First-principles data

crystal	symmetry	case	functional	result
CdMg2S3	Cmc21, orthorhombic	(100) slab, same orientation, cut at a different position	r²SCAN+rVV10	surface energy 0.7 J/m2
Ni6TaZr5	Amm2, orthorhombic	-	r²SCAN	shear modulus 38 GPa; Young's modulus 107 GPa
GdNaGe30Te24Se8	Cm, monoclinic	-	r²SCAN+rVV10	shear modulus 25 GPa; Young's modulus 61 GPa
Hf2Sc2O7	C2221, orthorhombic	-	HSE	electronic permittivity 4.15; lowest optical vibration at Γ -73 cm⁻¹; highest vibration at Γ, with the longitudinal shift 856 cm⁻¹
Ru2AsP	P21/m	-	r²SCAN+rVV10	shear modulus 96 GPa; Young's modulus 249 GPa
Be4CdTe5	P21, monoclinic	-	r²SCAN+rVV10	theoretical band gap 2.4 eV
PdSe	P42/m	(101) surface	r²SCAN	surface energy 0.8 J/m2
TiHf4C4N	C2/m, monoclinic	-	r²SCAN	net moment 0.0 μB/atom
CaNa7Si8O7N9	P1, triclinic	-	derived from HSE06, and from the study of self-trapping (r²SCAN+rVV10, with the carrier's self-interaction removed), with any spin-orbit correction	theoretical band gap, with any spin-orbit shift, less the depth of the self-trapped hole's level 2.64 eV
AlAuPt2	P4/mbm, tetragonal	(101) slab	r²SCAN	work function 5.0 eV
V2O	P21/c, monoclinic	-	r²SCAN	density 6.16 g/cm³; energy above competing phases 133 meV/atom; cohesive energy 5.46 eV/atom; states at Fermi level 0.53 per eV per atom
AlTlRh2	P4/mmm, tetragonal	-	r²SCAN	volume 15 Å³/atom